First-principles data

[HSE06] MgIn2Se2S2 (R-3m, #166): calculated least direct gap = 2.13 eV
[r2SCAN, calibrated] FePt8Ga7Sn8 (F-43m, #216), element: Fe: isomer shift of ⁵⁷Fe = 0.40 mm/s
[r2SCAN] Ni3Si (110) surface (Pm-3m, #221), NM calculation: surface energy = 2.55 J/m2
[HSE06] CsC2AsH6Se2 (C2/c, #15): calculated least direct gap = 3.46 eV, calculated band gap with spin-orbit coupling = 3.42 eV, density = 2.81 g/cm³, energy above competing phases = 63 meV/atom
[band alignment (HSE06, as a correction to r2SCAN+rVV10)] ZnAs (001) surface (Pbca, #61), against: GaAs (remark: about 0.4 eV less on a face of like energy): barrier for holes from GaAs by HSE06 = -0.47 eV, limiting barrier from GaAs by HSE06 = -0.47 eV
[r2SCAN] ordered Zr0.75Ti0.25C (Cmmm, #65): shear modulus = 173 GPa, Young's modulus = 416 GPa
[r2SCAN] Sr6CaZr(BO3)6 (R-3, #148): volume = 12.8 Å³/atom
[r2SCAN] Zr9Mo4Fe (P6_3/mmc, #194): calculated band gap = 0.00 eV